[DFT (r2SCAN)] Pd7Au5 (C2/m): colour CIELAB (L*) = 82, colour CIELAB (a*) = 0.00, colour CIELAB (b*) = 4, colour CIELAB (C*) = 4